CF₃ adsorbed on the clean Mo(110) surface, coverage 0.89 × 10¹⁴ cm⁻², molecular state | r2SCAN+rVV10 | net Bader charge on the adsorbate -0.72 e | work function change on adsorption 0.10 eV | magnitude of the adsorbate's Hirshfeld spin moment 0.00 μB
CH₃N(C)CH adsorbed on the Co(0001) surface | rev-vdW-DF2 | net Bader charge on the adsorbate -0.73 e | work function change on adsorption (one adsorbate per 0.85 nm²) -1.04 eV | highest harmonic wavenumber of the adsorbate 3049 cm-1
SiMe3(NMe2) adsorbed on bare RuAl(110), coverage 1.00 × 10¹⁴ cm⁻², molecular state | r2SCAN+rVV10 | net Bader charge on the adsorbate 0.00 e | work function change on adsorption -1.28 eV
SiH₂I adsorbed at the Si-terminated (011) face of MnP-structured RhSi, with axes b < a < c | rev-vdW-DF2 | net Bader charge on the adsorbate 0.22 e | work function change on adsorption (one adsorbate per 1.58 nm²) -0.19 eV | highest harmonic wavenumber of the adsorbate 2140 cm-1
NH₃ adsorbed on NH-precovered Ru(0001) with 5.9 NH per nm², A = 1.02 nm² | rev-vdW-DF2 | net Bader charge on the adsorbate 0.11 e | work function change on adsorption -0.47 eV | highest harmonic wavenumber of the adsorbate 3439 cm-1
atomic S adsorbed on fluorinated monoclinic HfO2(-111), with 18.3 F per nm², coverage 0.76 per nm² | r2SCAN+rVV10 (remark: the surface is metastable, as it has a lower form; a bond of the surface opens) | net Bader charge on the adsorbate -0.02 e | vacuum level shift on adsorption -0.64 eV | magnitude of the adsorbate's Hirshfeld spin moment 0.00 μB
SiCl adsorbed on Si-terminated CoSi₂(111) precovered with 10.8 O per nm², A = 1.12 nm² | rev-vdW-DF2 (remark: the surface itself rearranges; the layer rearranges into a lower form than its reference; an adsorbed state may be short-lived; the layer has a lower arrangement that the search missed; may include a further rebuilding of the surface) | net Bader charge on the adsorbate 0.13 e | work function change on adsorption -0.02 eV | highest harmonic wavenumber of the adsorbate 535 cm-1
further F atom added to Ir(111) with an existing F coverage of 7.8 atoms nm⁻², A = 1.03 nm² | rev-vdW-DF2 | net Bader charge on the adsorbate -0.50 e | work function change on adsorption 0.20 eV | highest harmonic wavenumber of the adsorbate 537 cm-1
SiMe3Cl adsorbed on W(110), with half a layer of O in threefold hollows (2×1), coverage 0.88 per nm², intact | r2SCAN+rVV10 (remark: at best metastable, as a reacted form is lower in r2SCAN+rVV10) | net Bader charge on the adsorbate 0.05 e | work function change on adsorption -1.08 eV
SiH₄/TaC(100), clean surface, coverage 0.78 × 10¹⁴ cm⁻², molecular state | r2SCAN+rVV10 | net Bader charge on the adsorbate 0.13 e | work function change on adsorption 0.09 eV
CH3CHC adsorbed on Al/Sc-terminated Al3Sc(111) | rev-vdW-DF2 | net Bader charge on the adsorbate -1.45 e | work function change on adsorption (one adsorbate per 1.16 nm²) -0.39 eV | highest harmonic wavenumber of the adsorbate 3002 cm-1
BF₃ on CH₃-passivated amorphous SiO₂ with 4.1 Si-bound CH₃ groups per square nanometre, coverage 0.69 × 10¹⁴ cm⁻², molecular state | r2SCAN+rVV10 (remark: one small patch, and a learned potential made the glass; at best metastable, as a reacted form is lower in r2SCAN+rVV10) | net Bader charge on the adsorbate -0.05 e | vacuum level shift on adsorption 0.11 eV